amorphous phase of InGaZnO4 (3 K/ps quench), O atom (bonded to 1 In, 2 Ga and 1 Zn at 1.93 to 2.28 Å), quenched structure 3, no defects
functional: r2SCAN
remark: such values missed their lab check; a learned potential made the glass
oxygen-17 quadrupolar coupling C_Q: 3.45 MHz
η (EFG): 0.57

perovskite phase of KNbO3, film with -3% equibiaxial strain in the (001) plane, P4mm symmetry, axes apc ≤ bpc, monodomain, cell fully clamped, 0 K
functional: r2SCAN+rVV10 with PBEsol's Born charges and ε∞
remark: this method missed its lab check; the cell is polar, so this may be a frozen ferroelectric's response
average total (electronic + ionic) dielectric constant: 69.5
static εr perpendicular to the film surface: 11.7
static dielectric tensor component εaa: 98.3
static dielectric constant along b: 98.3
static relative permittivity along the c axis: 11.7

OH-terminated amorphous HfO2 (6.7 OH nm⁻²), inhibitor layer of pinacolborane (bound by HBpin + H* → BC6H12O2* + H2), simulation cell cross-section 1.19 nm²
functional: ωB97M-V//r2SCAN+rVV10
remark: r2SCAN+rVV10 missed its lab check on layers' densities and losses; one patch of a glass that a learned potential made; sensitive to the site; the full layer is bonded otherwise than a lone molecule
reaction energy per additional molecule on increasing the coverage from 2.5 to 3.3 nm⁻²: -1.25 eV
reaction energy per additional molecule on increasing the coverage from 3.3 to 4.2 nm⁻²: 0.95 eV

beta-silicon nitride (space group P63/m, no. 176), diffusion of interstitial Ti, path: the lowest for long-range travel along one line, charge +2
functional: HSE06
remark: the supercell may bias an open shell's anisotropy; not checked against measurements
ΔP_min, lowest principal value of the transition-state elastic dipole tensor less the orientational average of the ground-state one (P > 0 for expansion): -3.6 eV
ΔP2 (ΔP1 ≤ ΔP2 ≤ ΔP3), principal values of the saddle-point elastic dipole minus the orientation-averaged ground-state dipole, positive = expansive: -2.5 eV
highest principal value of the activation elastic dipole tensor (saddle point minus orientation-averaged ground state, positive for expansion): 6.4 eV

Ta_6 on the (101) face of α-cristobalite SiO2, single silanol number 4.9 OH/nm², most stable configuration found, no reaction with the surface
functional: r2SCAN+rVV10
remark: this method missed its lab check; may include a change of the surface itself; rests on an intact structure that is metastable against reacting with the surface
cluster binding energy per atom vs. separated adatoms on the surface (positive = bound): 4.01 eV
energy per atom relative to the bulk metal: 3.08 eV
Eb/n relative to isolated gas-phase atoms (positive = bound): 5.23 eV
energy required to break up into separate 4- and 2-atom clusters on the surface: 6.56 eV
energy required to break up into separate 3- and 3-atom clusters on the surface: 6.90 eV

wurtzite AlN co-doped with Be (12.5% of cation sites) and Zr (12.5% of cation sites), zero stress, one Al36Be6Zr6N48 special quasirandom structure (SQS)
functional: PBEsol
remark: linear only in small fields
ε⊥^S (static, E ⊥ c): 10.26
static k value along c at fixed strain: 16.26

hexagonal lanthana (space group P-3m1, no. 164), substitutional Mn impurity at the La site (MnLa), spin state with total moment 2 μB for defect charge +4 and 1 μB for defect charge +3
functional: r2SCAN
remark: the spin is unsure; may be a broken-symmetry spin state; one charge would lose its carrier to a band; from an extrapolated curve; such values missed their lab check
Franck–Condon shift dFC in charge state +4, from the geometry of charge state +3: 0.50 eV
Huang–Rhys S of the final charge state +4 after a vertical transition at the geometry of charge state +3: 20

wurtzite AlN co-doped with Zn (8.33% of cation sites) and Ti (8.33% of cation sites), (0001) film, +2% epitaxial strain, one Al40Zn4Ti4N48 SQS supercell, single-domain state
functional: r2SCAN
remark: the same calculation in r2SCAN+rVV10 missed its lab check
effective piezoelectric coefficient d33,f of a clamped film along the film normal: 7.88 pm/V

gaseous RhCl3⁺, quartet, cation of: rhodium trichloride
functional: ωB97X-D3(BJ)
remark: a ground state's spin is unsure
net atomic charge of rhodium in the Hirshfeld scheme: 0.67 e
least positive chlorine partial atomic charge (Hirshfeld): 0.08 e
Hirshfeld charge of the most positive chlorine atom: 0.17 e
integrated spin density on the Rh atom (Hirshfeld partitioning): 1.67
lowest integrated spin density on a single Cl atom (Hirshfeld partitioning): 0.44
highest chlorine atomic spin population (Hirshfeld): 0.46

otherwise clean Si(001)-2×1, strained by −3.0% in its plane, reaction Cl* + H* → HCl(g) (recombinative desorption) at the two atoms of one dimer (Si-Cl and Si-H), 2.22 nm² cell
functional: r2SCAN+rVV10
remark: this method missed its lab check on barriers; no saddle was found
activation energy barrier (Ea): 2.85 eV

gaseous ScO(OH), name: hydroxooxoscandium
functional: ωB97M-V without VV10//ωB97X-D3(BJ)
remark: not checked against measurements
isotropic static electronic polarizability: 5.44 Å3

H_i defect in amorphous In-Ga oxide, cation ratio In:Ga = 1:1, S4 (180-atom structural model)
functional: HISS + transition-state theory with r2SCAN prefactors
remark: a learned potential made the glass; the activation energy is too high, to judge by measurements
activation energy for defect diffusion (charge +1, 100–400 °C): 1.48 eV
log10 of the pre-exponential factor of the diffusion coefficient in cm²/s, q = +1, from 100 to 400 °C: -0.8

Ne + Re system (two neutral atoms in free space), lowest electronic state found, relative to the separated-atom limit
functional: scalar-relativistic ωB97M-V
remark: not checked against measurements; lacks spin-orbit coupling, which matters here
interaction potential at an internuclear distance of 0.9 Å: 125.1 eV
interaction potential at an internuclear distance of 1 Å: 80.55 eV
interaction potential at an internuclear distance of 1.1 Å: 52.47 eV
interaction potential at an internuclear distance of 1.2 Å: 34.55 eV
interaction potential at an internuclear distance of 1.3 Å: 22.50 eV
interaction potential at an internuclear distance of 1.4 Å: 14.85 eV

OH-terminated amorphous Al2O3 (7.2 OH nm⁻²), Mo(CO)6 adsorbed on a full inhibitor layer of ethanol (bound by EtOH + OH* → C2H5O* + H2O; 5.4 per nm²), simulation cell cross-section 1.11 nm²
functional: ωB97M-V//r2SCAN+rVV10
remark: not checked against measurements; one patch of a glass that a learned potential made; the slab has a lower form
adsorption energy for molecular (undissociated) adsorption, negative if favorable: -0.66 eV

clean Mo(110) surface, reaction MoCp2H2 → C10H11Mo* + H* (by C-H scission; MoCp2H2 = bis(cyclopentadienyl)dihydridomolybdenum) at a full inhibitor layer of butanethiol (bound by BuSH → C4H9S* + ½ H2; 5.9 per nm²), less one molecule per cell,, at a gas pressure of 10 Pa, in a 1.54 nm² simulation cell
functional: transition-state theory on rev-vdW-DF2//r2SCAN+rVV10
remark: not checked against measurements; assumes that the H is carried off; from a constrained structure, not a true saddle; the inhibitors move aside, over an unknown barrier; the top may be a constrained point on the way into the layer; with estimated vibrations
log10(r_net / s⁻¹) per site at 150 °C, competing reactions neglected: -12.1
log10(r_net / s⁻¹) per site at 250 °C, competing reactions neglected: -10.0
log10(r_net / s⁻¹) per site at 350 °C, competing reactions neglected: -8.5

amorphous In-Ga-O with In:Ga = 1:5, O atom (bonded to 3 Ga; 3.19 Å from the defect) at interstitial H (charge -1; as a hydroxyl; nearest metals Ga at 2.6 Å, Ga at 2.6 Å, In at 2.8 Å, Ga at 3.1 Å and Ga at 3.1 Å)
functional: LAK on r2SCAN geometries
remark: such values missed their lab check; a learned potential made the glass; metals trap two of the electrons, and in HSE06 such forms are almost never as stable as charge +1
oxygen-17 quadrupolar coupling C_Q: 4.80 MHz